Simulation summary

According to DD-PBE0 on HSE06 geometries, a substitutional In impurity at the Hf site in m-hafnium oxide (spin-1/2 center with charge 0 and roughly C1 symmetry) (remark: a lower, rearranged state exists) has a sum of Hf atomic spin populations of -0.03 electrons, a sum of In atomic spin populations of 0.00 electrons and a sum of O atomic spin populations of 1.03 electrons.